Calculated properties

## Ti8C5 (R-3m, rhombohedral)
DFT (r2SCAN) results
modulus of rigidity: 122 GPa
Young's modulus (Y): 298 GPa

## Sc4Tl2O (I4/mmm)
DFT (r2SCAN) results
modulus of rigidity: 52 GPa
Young's modulus (Y): 130 GPa

## TiTa3C4 (Pm-3m, cubic)
DFT (r2SCAN) results
modulus of rigidity: 235 GPa
Young's modulus (Y): 568 GPa

## Ca3AsI3 (I4132, cubic)
r²SCAN+rVV10 results
modulus of rigidity: 18 GPa
Young's modulus (Y): 44 GPa